First-principles data

Ta2CrCo [No. 123] by DFT-PBEsol -> lowest q = 0 optical phonon frequency ν_opt (minus sign if imaginary) 94.44 1/cm
Rb4NaLiB2P4 [No. 8] by SevenNet-l3i5 (machine-learned potential) -> lowest q = 0 optical phonon frequency ν_opt (minus sign if imaginary) 40.75 1/cm
Li3SbSSe3 [No. 160] by DFT-r2SCAN -> lowest q = 0 optical phonon frequency ν_opt (minus sign if imaginary) 59.20 1/cm
Be2Cd3Se4Te [No. 44] by MACE-MPA-0 (machine-learned potential) -> lowest q = 0 optical phonon frequency ν_opt (minus sign if imaginary) 28.64 1/cm
K2HgSiSSe3 [No. 8] by MACE-MPA-0 (machine-learned potential) -> lowest q = 0 optical phonon frequency ν_opt (minus sign if imaginary) 41.88 1/cm
Ca2Ni3CuSnSi [P3m1] by MACE-MPA-0 (machine-learned potential) -> lowest q = 0 optical phonon frequency ν_opt (minus sign if imaginary) 50.21 1/cm
BaSeI [No. 71] by PET-MAD-S 1.6 (machine-learned potential) -> lowest q = 0 optical phonon frequency ν_opt (minus sign if imaginary) 40.66 1/cm
CoPtNi6 [No. 187] by EAM (force field) -> lowest q = 0 optical phonon frequency ν_opt (minus sign if imaginary) 101.5 1/cm
InAl3P4 [Amm2] by DFT-PBEsol -> lowest q = 0 optical phonon frequency ν_opt (minus sign if imaginary) 63.77 1/cm, average ε∞ 8.905, n∞ (orientational average) 2.984
MgHgSeTe [No. 25], on the lattice of CdHgSeTe by PET-OMat-S (machine-learned potential) -> lowest q = 0 optical phonon frequency ν_opt (minus sign if imaginary) 29.35 1/cm
MgAg2TiSe4 [No. 82] by PET-OMat-S (machine-learned potential) -> lowest q = 0 optical phonon frequency ν_opt (minus sign if imaginary) 29.39 1/cm
C18H12Br4 [No. 2], at 4 GPa by rVV10 -> lowest q = 0 optical phonon frequency ν_opt (minus sign if imaginary) 48.11 1/cm
KRb2Ag3BiSb [R3m] by optB88-vdW -> lowest q = 0 optical phonon frequency ν_opt (minus sign if imaginary) 46.49 1/cm
PbCa3O4 [No. 221] by DFT-PBEsol -> lowest q = 0 optical phonon frequency ν_opt (minus sign if imaginary) 95.51 1/cm, birefringence Δn (ne − no) 0.000
Ta2Pb [No. 139] by DFT-HSE06 -> lowest q = 0 optical phonon frequency ν_opt (minus sign if imaginary) 122.9 1/cm
Ba2Ca4TiO8 [I4/mmm] by rigid-ion Morse (force field) -> lowest q = 0 optical phonon frequency ν_opt (minus sign if imaginary) 74.39 1/cm
Ta2Mn4GeSi [No. 123] by DFT-HSE06 (remark: doubtful: it relaxed to a cell whose proportions differ from the given one's by over 8%) -> lowest q = 0 optical phonon frequency ν_opt (minus sign if imaginary) 65.28 1/cm
Ag3Cu [No. 59] by DFT-PBEsol -> lowest q = 0 optical phonon frequency ν_opt (minus sign if imaginary) 71.78 1/cm
C30H32N2O2 [No. 2], at 1 GPa by r2SCAN+D3(BJ) -> lowest q = 0 optical phonon frequency ν_opt (minus sign if imaginary) 45.80 1/cm
Al3BN3Sb [No. 38] by MACE-MPA-0 (machine-learned potential) -> lowest q = 0 optical phonon frequency ν_opt (minus sign if imaginary) -213.6 1/cm
TiMn4In [No. 216] by PET-OMat-S (machine-learned potential) -> lowest q = 0 optical phonon frequency ν_opt (minus sign if imaginary) 128.3 1/cm
C8H32N4O16P4 [I-4] by SevenNet-l3i5+D3(BJ) (machine-learned potential) -> lowest q = 0 optical phonon frequency ν_opt (minus sign if imaginary) 43.98 1/cm
Co6PdCu [No. 25] by EAM (force field) -> lowest q = 0 optical phonon frequency ν_opt (minus sign if imaginary) 76.13 1/cm
C4H14Br2CoN2O6 [No. 14] by DFT-r2SCAN -> lowest q = 0 optical phonon frequency ν_opt (minus sign if imaginary) 41.30 1/cm